First-principles data

PET-OMat-S+D3(BJ) (machine-learned potential) predicts that Cs₆TeSe₅ [P31m, #157] has an E_form of -1.0 eV atom⁻¹.
r²SCAN+rVV10 predicts that CsNiS₂ [R3̄m, #166] (remark: doubtful: it includes the strain energy of another functional's geometry) has an E_form of -0.7 eV atom⁻¹.